DFT results

We ran r2SCAN on NbWMo2 (010) (Immm) (9.0 Å thick) and found that its work function Φ is 4.58 eV. When magnesium tin nitride (110) (I-42d) (5.1 Å thick) is calculated with r2SCAN, the E_vac − E_CBM is 4.25 eV. When cubic perovskite strontium nickelate is calculated with HSE06 (remark: doubtful), the density of states within about 0.4 eV of the Fermi energy is 0.258 states/eV per atom and the maximum atom-resolved spin moment is 1.024 μ_B. When HfPd4Au4 (I4/mmm) is calculated with vdW-DF3-opt2, the density of states within about 0.2 eV of the Fermi energy is 0.231 states/eV per atom.